Simulation summary

formula	space group	theory	volume per atom [Å^3/atom]
SrCaIrAuIn₄	P1	HSE06 hybrid DFT	24
LaPd₂ZnHg	F222	BEEF-vdW	22
CaIrAl6	P4/mmm	r2SCAN meta-GGA	19
Ba2CaCdTi2Se8	Pm	PET-OMat-S+D3(BJ) (machine-learned potential)	28